Q: What does TM give for MnWFeB2 (Cmmm) (remark: doubtful: it includes the strain energy of another functional's geometry)?
A: The energy of formation is -0.42 eV per atom.

Q: What does HSE06 hybrid DFT give for triclinic copper(II) tungstate (remark: not the ground state)?
A: The energy of formation is -1.66 eV per atom.
As measured, it has a formation enthalpy of -1105 kJ/mol (298 K).